Calculated properties

orthorhombic CaCl2 (Pnnm) by r2SCAN+rVV10 -> field gradient Vzz (Ca) -0.70 ×10²¹ V/m², field gradient's asymmetry (Ca) 0.90, quadrupole coupling size (Ca) 0.690 MHz, highest NQR line (Ca) 0.135 MHz, field gradient Vzz (Cl) -4.50 ×10²¹ V/m², field gradient's asymmetry (Cl) 0.41
Ca8Pd5Au (I-4) by DFT-r2SCAN -> plasma frequency 2.97 eV, rms Fermi velocity 4.48 ×10⁵ m/s, resistivity times mean free path 26.7 ×10⁻¹⁶ Ω m²